Computed values

When Ca3GdCuPd11O16 (Cm) is calculated with r²SCAN (remark: the magnetic order is undecided), the largest local moment is 6.89 μB, the μ_0M_s is 0.21 T and the abs(P(E_F)) is 2 %.

We ran r²SCAN on Ba₃V₆O₁₇(O₂) (P1) and found that its shear modulus of elasticity is 24 GPa and its Young's modulus is 62 GPa.

When Mg₅Ta₄O₁₅ (P3) is calculated with r²SCAN, the E_form is -3.05 eV/atom.

When LaAcO₂S (P3m1) is calculated with r²SCAN+rVV10, the E_form is -3.47 eV/atom.

When the (112) surface plane of TaNi₂Ru (P4₂/mmc) is calculated with r²SCAN, the surface energy γ is 2.62 J/m2.

We ran HSE on GdBi₁₅Te₁₆Se₁₆ (P1) and found that its computed bandgap is 0.45 eV.

We ran r²SCAN+rVV10 on NaInGe₂ (C222₁) and found that its D_calc is 5.05 g/cc, its formation energy with respect to competing phases is 15 meV atom⁻¹ and its cohesive energy per atom is 3.13 eV/atom.

When the (331) surface of Rh8CdZn7Sb8 (Fm-3m) is calculated with r²SCAN+rVV10, the surface energy γ is 1.21 J/m2.

We ran r²SCAN on Y₅MnGa₃ (P6₃/mcm) and found that its E_form is -0.45 eV/atom.

When the Hᵢ defect in Re₂Se₃S (P1̄) is calculated with r²SCAN+rVV10, against HSE06's band edges, the acceptor energy level E_A measured from the top of the valence band is 1.65 eV.

When ErPt₂Al₃ (P6/mmm) is calculated with r²SCAN, the cell volume per atom is 17.3 Å^3/atom.

We ran r²SCANh on Pb₈Ti₁₅TcO₃₉N (Cm) and found that its cell volume per atom is 13.7 Å^3/atom.